Computed values

HSE06+D3(BJ) gives substitutional antimony on the sulfur site (site 1 of 3) in trigonal ordered In$_{0.625}$Ga$_{0.375}$Se$_{0.625}$S$_{0.375}$ in P3m1 (1 in 9) (remark: doubtful: it includes the strain energy of another functional's geometry) a ΔE$_{sub}$ of 1.89 eV.